Calculated properties

1. InSbS4 in P2/m: r2SCAN+rVV10 density 4.38 g/cm³, energy above competing phases 66 meV/atom, cohesive energy 3.36 eV/atom
2. YSc3O6 in Ibca: r²SCAN density 4.20 g/cm³, energy above competing phases 29 meV/atom, cohesive energy 7.16 eV/atom
3. HgCu2GeSe2S2 in C2: r²SCAN density 6.01 g/cm³, energy above competing phases 19 meV/atom, cohesive energy 3.22 eV/atom
4. YLa3O6 in Ia-3: r²SCAN density 5.70 g/cm³, cohesive energy 7.00 eV/atom
5. Sb2Se2S in R-3m: vdW-DF3-opt2 density 5.55 g/cm³, energy above competing phases -2 meV/atom
6. Ti5Te8 in C2/m, nonmagnetic calculation: r²SCAN density 6.17 g/cm³, cohesive energy 4.04 eV/atom, states at Fermi level 0.705 per eV per atom
7. chalcopyrite BeSiAs2 in I-42d: r2SCAN+rVV10 density 4.13 g/cm³, energy above competing phases -117 meV/atom, cohesive energy 4.00 eV/atom
8. AlZn2AgSe4 in I-42m: r²SCAN density 5.11 g/cm³, energy above competing phases 10 meV/atom, cohesive energy 3.22 eV/atom
9. BaAs2Se4 in P2_1/c: r2SCAN+rVV10 density 5.19 g/cm³, energy above competing phases 14 meV/atom, cohesive energy 3.56 eV/atom
10. Ta2Te in P4/nmm: r2SCAN+rVV10 density 12.58 g/cm³, energy above competing phases 2 meV/atom, cohesive energy 6.65 eV/atom, states at Fermi level 0.82 per eV per atom
11. Li12Na3CsGe4O16 in I4/m: r²SCAN density 3.44 g/cm³, energy above competing phases 1 meV/atom, cohesive energy 4.41 eV/atom
12. VGa7Cu8O16 in C2/m: r2SCANh density 6.21 g/cm³, energy above competing phases 6 meV/atom
13. Ru2SeS3 in P2_1: r2SCAN+rVV10 density 6.74 g/cm³, energy above competing phases 25 meV/atom, cohesive energy 4.87 eV/atom
14. YSb3Te6 in R3m: r²SCAN density 5.90 g/cm³, energy above competing phases 15 meV/atom, cohesive energy 3.04 eV/atom
15. Al5CuSe8 in F-43m: r²SCAN density 4.70 g/cm³, energy above competing phases 30 meV/atom, cohesive energy 3.91 eV/atom
16. alpha-PbO2-type GeO2 in Pbcn: r²SCAN density 6.35 g/cm³, energy above competing phases 36 meV/atom, cohesive energy 4.97 eV/atom [expt.: GeO2 (phase not stated): density 4.228 g/cm³ (given as specific gravity), cohesive energy 340.9 kcal/mol (atomization energy per formula unit)]
17. Cu4CsSe3 in P4/mmm: r²SCAN density 6.13 g/cm³, energy above competing phases 20 meV/atom, cohesive energy 3.44 eV/atom, states at Fermi level 0.46 per eV per atom
18. Cs2RbAs2Cl9 in P-3m1: r2SCAN+rVV10 density 3.36 g/cm³, energy above competing phases 3 meV/atom, cohesive energy 3.04 eV/atom
19. Nb3Ba4O10 in I4/mmm: r²SCAN density 6.54 g/cm³, energy above competing phases 0 meV/atom, cohesive energy 6.37 eV/atom, states at Fermi level 0.26 per eV per atom
20. rock-salt SrO in Fm-3m: r2SCAN+rVV10 density 5.07 g/cm³, energy above competing phases -847 meV/atom, cohesive energy 5.44 eV/atom [expt.: density 5.04 g/cm³, cohesive energy 240 kcal/mol, or 5.2 eV per atom]
21. Nb4Cu8BiY3Sr8O32 in P1: r2SCAN+U density 6.12 g/cm³, energy above competing phases 25 meV/atom
22. TaV15Si8O56 in R3: r²SCAN density 3.15 g/cm³, energy above competing phases 74 meV/atom, cohesive energy 6.03 eV/atom
23. Ga7RuB8F32 in P1: r²SCAN density 3.05 g/cm³, energy above competing phases 131 meV/atom, cohesive energy 4.71 eV/atom
24. β-USi2 in P6/mmm: GGA-PBEsol density 9.37 g/cm³, energy above competing phases 97 meV/atom, states at Fermi level 1.85 per eV per atom [expt.: density 9.25 g/cm³ (β, hexagonal, X-ray density)]